formula, symmetry, functional, remark, ΔE_mix vs. I4/mmm Ca2ZnN2 and I4/mmm Sr2ZnN2 [meV/atom]
SrCaZnN2, No. 63, PW91, doubtful: it includes the strain energy of another functional's geometry, 23.44